First-principles data

Formula & Case & Functional & Remark & Result \\
\hline
a-SiO$_{2}$/a-InGaZnO$_{4}$ interface with a nearby oxygen vacancy & at a depth of 5.6 Å in amorphous SiO$_{2}$ from interface 1, 2-fold coordinated by Si & HISS & one site in one model; one charge is only metastable; not converged with the cell's size; the same calculation in HSE06 missed its lab check & thermodynamic transition level ε(+2/+1) relative to the valence band maximum of amorphous InGaZnO$_{4}$ 3.97 eV; thermodynamic transition level ε(+1/0) relative to the valence band maximum of amorphous InGaZnO$_{4}$ 4.44 eV \\
defect complex of an oxygen vacancy and an added sulfur atom near the a-Al$_{2}$O$_{3}$/a-InGaZnO$_{4}$ heterointerface & 1.2 Å from interface 1 on the amorphous Al$_{2}$O$_{3}$ side & HSE06 & one site in one model; a metastable level; this method missed its lab check & thermodynamic transition level ε(+2/+1) relative to the valence band maximum of amorphous InGaZnO$_{4}$ 1.55 eV \\